Computed values

r2SCAN predicts that Y3RuRh2 (Cmmm, orthorhombic) has an energy width ΔE of the hyperbolic window of 0.00 eV and an avg. Im ε_inter for λ from 800 to 2500 nm of 32.